Computed values

We ran r2SCAN+rVV10 on the band of the symmetric Si-C stretch of CH3 bonded to Si (mixed with the Si-N stretch of N bonded to two C and Si; one mode per cell) at the reacting site after the step O-H* + SiMe2(NMe2)2 → O-SiMe2(NMe2)* + HNMe2 on α-cristobalite SiO2(101) with 4.9 single silanols per nm² (1.6 nm² cell) (remark: such values missed their lab check in r2SCAN+rVV10; the product may have lower forms; less sure, as it couples to atoms that were held) and found that its band position (harmonic approximation) is 588 cm^-1 and its harmonic frequency ω of the deuterated analog (D for H) is 530 cm^-1.
When the band of the symmetric Si-H stretch of SiH3 bonded to Si (one mode per cell) at the reacting site after the step Si2H6(g) → Si2H5* + H* (at the two atoms of one dimer (bare Si and bare Ge)) on otherwise H-covered Si(001)-2×1 (2.4 nm² cell) is calculated with r2SCAN+rVV10 (remark: the product may have lower forms), the band position (harmonic approximation) is 2199 cm^-1, the fundamental frequency in the Morse oscillator model is 2122 cm^-1 and the harmonic frequency ω of the deuterated analog (D for H) is 1566 cm^-1.